DFT results

HSE06 predicts that Ca₂NF in I4₁/amd has a formation energy of -2.07 eV/atom.